Calculated properties

| crystal | system | functional | remark | enthalpy at 298 K relative to the separated reactants [kJ/mol] |
|---|---|---|---|---|
| reactant complex of the gas-phase oxidative addition Ir(hfac)(CO) + CH3OH → IrH(CH3O)(hfac)(CO) | singlet; hfac: hexafluoroacetylacetonate | PBE0-D3(BJ)//ωB97X-D3(BJ) | not checked against measurements | -151.0 |
| the reactant complex of the gas-phase insertion WOCl4 + GeH2 → WO(GeH2Cl)Cl3 | singlet | ωB97M-V//ωB97X-D3(BJ) | not checked against measurements | -99.7 |
| reactant adduct in the vapor-phase protolysis step TiI₄ + CH₃SH → Ti(CH₃S)I₃ + HI | spin-zero state | r2SCAN-D4//ωB97X-D3(BJ) | not checked against measurements | -26.8 |
| reactant complex of the gas-phase ligand exchange BHCl2 + BH3 → BH2Cl + BH2Cl | spin-zero state | r2SCAN-D4//ωB97X-D3(BJ) | not checked against measurements | -114.3 |
| intermediate of the gas-phase ligand exchange Ta((CH3)3CN)(N(CH3)2)3 + SiH2I2 → Ta((CH3)3CN)(N(CH3)2)2I + SiH2IN(CH3)2 | total spin 0, having both the existing and the new bonds | PW6B95-D3(BJ)//ωB97X-D3(BJ) | not checked against measurements | -45.9 |
| complex of Sn(CH₃)Cl with In(CH₃)₂Cl formed when SnCl₂ and In(CH₃)₃ exchange ligands in the gas phase | spin-zero state | PW6B95-D3(BJ)//ωB97X-D3(BJ) | not checked against measurements | -127.0 |
| the product complex of the gas-phase silylation MoCl4 + Si2Cl6 → Mo(SiCl3)Cl3 + SiCl4 | triplet | ωB97M-V//ωB97X-D3(BJ) | not checked against measurements | -39.3 |
| the product complex of the gas-phase protolysis Nb(N(CH3)2)5 + CH3CH(CH3)OH → Nb(CH3CH(CH3)O)(N(CH3)2)4 + HN(CH3)2 | singlet | PW6B95-D3(BJ)//ωB97X-D3(BJ) | not checked against measurements | -102.2 |
| an intermediate of the gas-phase reaction Hf(MeCp)2(CH3)2 + HOSiH2OSiH2OH → Hf(OSiH2OSiH2OH)(MeCp)2(CH3) + CH4 | singlet, whose only reacting bonds are the old H-O and the new H-C; path: direct proton transfer from the second OH; second reactant: a molecular model of a pair of neighbouring silanols; surface modeled: silica | PW6B95-D3(BJ)//ωB97X-D3(BJ) | not checked against measurements | -216.3 |
| complex of W(CH₃)Cl₄ with Ga(CH₃)₂Cl formed when WCl₅ and Ga(CH₃)₃ exchange ligands in the gas phase | spin doublet | PBE0-D3(BJ)//ωB97X-D3(BJ) | not checked against measurements; strong spin-orbit coupling is left out | -127.9 |
| the reactant complex of the gas-phase abstraction RhH(CO)4 + CF3 → Rh(CO)4 + CHF3 | doublet | PW6B95-D3(BJ)//ωB97X-D3(BJ) | not checked against measurements | -3.5 |
| an intermediate of the gas-phase ligand exchange ReF6 + BH3 → ReHF5 + BH2F | doublet, with both the old and the new bonds | ωB97M-V//ωB97X-D3(BJ) | not checked against measurements; strong spin-orbit coupling is left out | -49.7 |
| reactant adduct in the vapor-phase protolysis step Ni(OH)Cl + H₂O → Ni(OH)₂ + HCl | 2S+1 = 3 | ωB97M-V//ωB97X-D3(BJ) | not checked against measurements | -76.1 |
| the reactant complex of the gas-phase protolysis MgCp2 + CH3OH → Mg(CH3O)Cp + CpH | singlet | ωB97M-V//ωB97X-D3(BJ) | not checked against measurements | -37.1 |
| prereaction complex for the ligand exchange NiCl₂(g) + Zn(C₂H₅)₂(g) → Ni(C₂H₅)Cl(g) + Zn(C₂H₅)Cl(g) | 2S+1 = 3 | PW6B95-D3(BJ)//ωB97X-D3(BJ) | not checked against measurements | -40.2 |
| exit-channel complex of the protolysis NiClI(g) + HI(g) → NiI₂(g) + HCl(g) | 2S+1 = 3 | ωB97M-V//ωB97X-D3(BJ) | not checked against measurements | -50.0 |